Simulation summary

Q: What does PBE give for LaCu2Ni3 (P6/mmm) (remark: doubtful: it includes the strain energy of another functional's geometry)?
A: The excess enthalpy over a mechanical mixture of P6/mmm LaNi5 and P6/mmm LaCu5 is -30.07 meV atom⁻¹.